crystal; method; remark; bond dissociation enthalpy at 298 K [kJ mol⁻¹]; reaction Gibbs free energy at 298 K and 1 bar [kJ mol⁻¹]; reaction Gibbs free energy at 500 K and 1 bar [kJ mol⁻¹]; reaction Gibbs free energy at 700 K and 1 bar [kJ mol⁻¹]
gas-phase reaction TiCl3(OH) → TiCl3 + OH; ωB97M-V//PBE0-D3(BJ); not checked against measurements; 406.2; 365; 338; 311